Simulation summary

compound  space group  functional  result
La3ZnZrSe7  P63  r2SCAN meta-GGA  shear modulus of elasticity 23 GPa; elastic modulus (E) 58 GPa
SbI4  No. 215  r2SCAN+rVV10  ΔEf -0.14 eV/atom
CeCmO4  No. 11  r2SCAN meta-GGA  phonon mean free path at 50% cumulative lattice thermal conductivity at room temperature (BTE, r2SCAN) 8.8 nm; τ_4ph⁻¹/τ_tot⁻¹ for heat-carrying modes (r2SCAN-BTE, T = 300 K) 5.2 %
Zr4Zn2O  C2/m  r2SCAN meta-GGA  total magnetic moment per atom 0.00 Bohr magnetons per atom
WMoB8  No. 187  r2SCAN meta-GGA  mass per unit volume 7.38 g/cm3; formation energy with respect to competing phases 8 meV atom⁻¹; crystal binding energy relative to isolated atoms 6.56 eV/atom; electronic density of states at the Fermi level N(EF) 0.10 per eV per atom
CaPt2AuB  I4mm  r2SCAN meta-GGA  mass per unit volume 13.04 g/cm3; formation energy with respect to competing phases 27 meV atom⁻¹; crystal binding energy relative to isolated atoms 5.31 eV/atom; electronic density of states at the Fermi level N(EF) 0.13 per eV per atom
Pt3SnO8  P21/c  r2SCANh  volume per atom 10.9 Å³/atom
Cu12Al17  No. 217  r2SCAN meta-GGA  total magnetic moment per atom 0.00 Bohr magnetons per atom